First-principles data

* tetragonal FrK2TaPo4 (space group I-42m, no. 121): r²SCAN shifted to the HSE06 gap + spin-orbit coupling long-wavelength refractive index 2.55, ε_inf 6.48, refractive index at a wavelength of 589 nm 2.90, long-wavelength birefringence 0.037, refractive-index anisotropy at 589 nm 0.105, lowest photon energy with direct absorption coefficient α_dir ≥ 1 μm⁻¹ 1.25 eV